Crystal  Theory  Remark  Exchange rate per path for step descent at 25 °C [s⁻¹]  Exchange rate per path for step descent at 100 °C [s⁻¹]  Exchange rate per path for step descent at 250 °C [s⁻¹]  Exchange rate per path for step descent at 400 °C [s⁻¹]
lone Zr adatom at a square-microfaceted A step on Ir(111)  transition-state theory on PBEsol with r2SCAN+rVV10's prefactor  the same calculation in r2SCAN+rVV10 missed its lab check on barriers; the prefactor is assumed, and may be tenfold off  0.012  9.4  18000  1.2e+06
single Ru adatom at a square-microfacet (A-type) step on Ru(0001) with Sb occupying every third site along its edge  transition-state theory on PBEsol  the same calculation in r2SCAN+rVV10 missed its lab check on barriers; the adatom is metastable, as it's lower once it enters or rearranges the surface; functionals disagree on its spin; the added element's arrangement is assumed; the prefactor is assumed, and may be tenfold off  130000  3.9e+06  1.9e+08  1.7e+09